First-principles data

InBiS2 (space group R-3m, #166), under biaxial strain of +2.4% in the (0001) plane
functional: HSEsol
density of states within about 0.2 eV of the Fermi level: 0.129 states/eV per atom

Y2Ga2Ge2N (space group I4/mmm, #139), at 7.5 gigapascals
functional: LAK
density of states within about 0.2 eV of the Fermi level: 0.345 states/eV per atom

Ba6InAu (space group I4/mmm, #139)
functional: HSE06
density of states within about 0.2 eV of the Fermi level: 0.918 states/eV per atom

Lu6NiIn2 (space group P-62m, #189)
functional: PBEsol
density of states within about 0.2 eV of the Fermi level: 1.144 states/eV per atom

TaRuCoGa (space group F-43m, #216), ε_biax = +2% in the (111) plane, all other strains zero
functional: PBEsol
density of states within about 0.2 eV of the Fermi level: 0.505 states/eV per atom
mean Fermi velocity: 2.778 10⁵ m/s
spin polarisation near the Fermi level: 64.33 %
largest spin moment on one atom: 0.832 μB
magnetocrystalline anisotropy (positive for an easy axis): 0.010 meV/atom
magnetocrystalline anisotropy per volume (positive for an easy axis): 0.118 MJ/m³

YNiSn2 (space group Cmcm, #63)
functional: SG4
density of states within about 0.2 eV of the Fermi level: 0.421 states/eV per atom

RbAuF4 (space group P4/mmm, #123)
functional: r2SCAN+rVV10
density of states within about 0.2 eV of the Fermi level: 0.155 states/eV per atom

Mo2CrMn3 (space group R-3m)
functional: PBEsol
density of states within about 0.2 eV of the Fermi level: 1.463 states/eV per atom

MnCoGa (space group I4mm, #107)
functional: PBEsol
density of states within about 0.2 eV of the Fermi level: 0.996 states/eV per atom
mean Fermi velocity: 2.278 10⁵ m/s
spin polarisation near the Fermi level: -48.63 %
shear modulus (Hill average): 43.06 GPa
Young's modulus (Hill average): 114.6 GPa
elastic constant C11: 112.2 GPa

BaSb (space group P63/mmc, #194)
functional: HSE06
density of states within about 0.2 eV of the Fermi level: 0.951 states/eV per atom
mean Fermi velocity: 4.376 10⁵ m/s

TiS2 (space group P63/mmc, #194)
functional: LDA (VWN)
density of states within about 0.2 eV of the Fermi level: 0.438 states/eV per atom

Re2GaC (space group C2/m, #12)
functional: rev-vdW-DF2
density of states within about 0.2 eV of the Fermi level: 0.549 states/eV per atom

Ta3Al (space group P4/mmm, #123)
functional: LDA
density of states within about 0.2 eV of the Fermi level: 0.605 states/eV per atom

WSi (space group P4/nmm, #129)
functional: r2SCAN
density of states within about 0.2 eV of the Fermi level: 0.229 states/eV per atom
mean Fermi velocity: 5.005 10⁵ m/s
shear modulus (Hill average): 175.7 GPa
Young's modulus (Hill average): 428.8 GPa
elastic constant C11: 398.9 GPa
elastic constant C12: 172.2 GPa

Nb5Mn4Ru (space group P4/mmm), +3% biaxial strain in the (001) plane
functional: PBEsol
remark: doubtful: the average over energy may be far from the value at the Fermi level itself, and can even change the other way
density of states within about 0.2 eV of the Fermi level: 0.611 states/eV per atom

Ba2Ag4Sn3P (space group P-4m2, #115)
functional: TPSS
density of states within about 0.2 eV of the Fermi level: 0.440 states/eV per atom

La3Zn2Ga2 (space group C2/m, #12)
functional: PBEsol
density of states within about 0.2 eV of the Fermi level: 0.723 states/eV per atom

1T-TaS2 (space group P-3m1, #164)
functional: r2SCAN+D3(BJ)
density of states within about 0.2 eV of the Fermi level: 0.509 states/eV per atom
mean Fermi velocity: 5.266 10⁵ m/s

SnPt2SSe5 (space group P3m1, #156), ε_biax = +3% in the (0001) plane, all other strains zero
functional: LDA
density of states within about 0.2 eV of the Fermi level: 0.148 states/eV per atom

Ba2NiI (space group P21/m, #11)
functional: PBEsol
density of states within about 0.2 eV of the Fermi level: 0.912 states/eV per atom

PdAu2In (space group P3m1, #156), under uniaxial strain of -1.5% in the [11-20] direction
functional: LDA
density of states within about 0.2 eV of the Fermi level: 0.379 states/eV per atom
mean Fermi velocity: 7.208 10⁵ m/s

GeCSn6 (space group Cmm2, #35)
functional: r2SCAN
remark: doubtful
density of states within about 0.2 eV of the Fermi level: 0.234 states/eV per atom

ZrRuCoGa (space group F-43m, #216)
functional: vdW-DF2
density of states within about 0.2 eV of the Fermi level: 0.147 states/eV per atom

ordered SnS0.5Se1.5 (space group P3m1, #156)
functional: r2SCAN-L
density of states within about 0.2 eV of the Fermi level: 0.373 states/eV per atom